Calculated properties

| compound | case | theory | remark | result |
|---|---|---|---|---|
| O-enriched TiN(001)/monoclinic HfO2(010)/TiN(001) heterostructure (O excess of 3.7 nm⁻²) | Hf atom (bonded to 7 O at 2.15 to 2.28 Å and 1 N at 2.19 Å; bonded to the added N; 3.1 Å into the monoclinic HfO2(010) from the electrode's outer plane) at N on O's site (2.1 Å into the monoclinic HfO2(010) from the electrode's outer plane) in a stack | PBEsol ΔSCF on r2SCAN geometries | atoms' shifts narrowly missed their lab check; one small model of the interface; the oxide's binding energies are probably too high | Hf 4f binding energy relative to gas-phase HfF4 (solid referenced to the Fermi level, gas to the vacuum level) -8.37 eV |
| HfO2/SiO2 on Si0.5Ge0.5(001) pseudomorphically strained to Si | mean line of the regular Hf atoms inside the amorphous HfO2 in a stack | HSE06 ΔSCF | one small model of the interface; the alloy is an ordered stand-in | offset of the Si0.5Ge0.5-VBM-referenced Hf 4f binding energy from the vacuum-referenced value for HfF4 vapor -7.80 eV |
| TaN(001)/a-HfO2/TaN(001) (+4.8 O/nm²) | Hf atom (bonded to 6 O at 1.97 to 2.37 Å and 1 N at 2.19 Å; 2.2 Å from the defect's centre; 2.7 Å into the amorphous HfO2 from the electrode's outer plane) at an O vacancy (2.0 Å into the amorphous HfO2 from the electrode's outer plane) in a stack | PBEsol ΔSCF on r2SCAN geometries | atoms' shifts narrowly missed their lab check; one small model of the interface; the stack has a lower, rebuilt form; includes a wider rearrangement of the stack; atoms move off their sites; a final state screened by an electron from the metal, up to 1 eV under the poorly screened one; the oxide's binding energies are probably too high | Hf 4f binding energy relative to gas-phase HfF4 (solid referenced to the Fermi level, gas to the vacuum level) -8.66 eV |
| TiN(111)/Hf0.5Zr0.5O2/TiN(111) heterostructure with an orthorhombic Hf0.5Zr0.5O2 layer | Hf atom (bonded to 5 O at 2.01 to 2.20 Å and 1 Ti at 3.43 Å; 2.5 Å from the defect's centre; 2.8 Å into the orthorhombic Hf0.5Zr0.5O2 from the electrode's outer plane that the polarization points away from) at an O vacancy (1.4 Å outside the electrode's outer plane that the polarization points away from) in a stack | r2SCAN ΔSCF | atoms' shifts narrowly missed their lab check; one small model of the interface; the stack's own moments are left out; a final state screened by an electron from the metal, up to 1 eV under the poorly screened one; the oxide's binding energies are probably too high | Hf 4f binding energy relative to gas-phase HfF4 (solid referenced to the Fermi level, gas to the vacuum level) -8.99 eV |